First-principles data

1. the reaction H2O* → OH* + H* on Ru(0001) precovered with 2.5 acac per nm², 1.59 nm² cell, acac: acetylacetonate: rev-vdW-DF2 (remark: this method missed its lab check on clean surfaces' barriers; any barrier to entering the layer is left out) energy of the transition state relative to the gas-phase reactant -0.04 eV